Computed values

r2SCAN+D3(BJ) run on SrMg2Ti2O7 in Imm2, neutral O interstitial, 24-atom cell, from the pure elements (remark: doubtful: it includes the strain energy of another functional's geometry) finished: formation energy E_f = 1.33 eV
HSE run on In3Ga2As4Sb in Cm, no. 8, neutral Ga-on-In antisite defect (site 2 of 3), 30-atom supercell, referenced to the pure elements (remark: doubtful: it includes the strain energy of another functional's geometry) finished: formation energy E_f = -0.08 eV
mBEEF run on Mg3Y3IrPt2 in P31m, no. 157, neutral interstitial Ir, 27-atom supercell, referenced to the pure elements (remark: doubtful: it includes the strain energy of another functional's geometry) finished: formation energy E_f = 1.74 eV
MACE-MPA-0 (machine-learned potential) run on LiScRhSb in F-43m, no. 216, neutral Sb vacancy, 64-atom supercell, referenced to the pure elements finished: formation energy E_f = 2.74 eV
r2SCAN-L run on Ti2NbRuAl4 in Pmmm, no. 47, neutral Ti-on-Al antisite defect (next to 4 Al, 4 Nb and 4 Ti), 32-atom supercell, referenced to the pure elements (remark: doubtful: it includes the strain energy of another functional's geometry) finished: formation energy E_f = 0.64 eV
HSE run on PdAuBi6 in R-3, neutral Bi-on-Au antisite, 32-atom cell, from the pure elements (remark: doubtful: it includes the strain energy of another functional's geometry) finished: formation energy E_f = 0.60 eV
PET-MAD-S 1.6 (machine-learned potential) run on HfZrCGe in P-6m2, no. 187, neutral Zr-on-Hf antisite defect, 32-atom supercell, referenced to the pure elements finished: formation energy E_f = -0.14 eV
PET-OMat-S (machine-learned potential) run on Ti2CrIr in P4/mmm, no. 123, neutral Ir-on-Cr antisite defect, 32-atom supercell, referenced to the pure elements finished: formation energy E_f = -1.96 eV
SevenNet-l3i5+D3(BJ) (machine-learned potential) run on InAl5P5Sb in Cm, neutral P vacancy (site 3 of 5), 36-atom cell, from the pure elements finished: formation energy E_f = 3.64 eV
HSE run on MgRh2Si in Fm-3m, no. 225, neutral Mg vacancy, 32-atom supercell, referenced to the pure elements (remark: doubtful: it includes the strain energy of another functional's geometry) finished: formation energy E_f = 0.96 eV
GGA-PBEsol run on Rb2Zn2OS2 in C2/m, no. 12, neutral Zn vacancy, 28-atom supercell, referenced to the pure elements (remark: doubtful) finished: formation energy E_f = 4.17 eV
SCAN run on BaMg5Ga2 in Immm, no. 71, neutral Mg vacancy (9-fold site), 32-atom supercell, referenced to the pure elements (remark: doubtful: it includes the strain energy of another functional's geometry) finished: formation energy E_f = 1.36 eV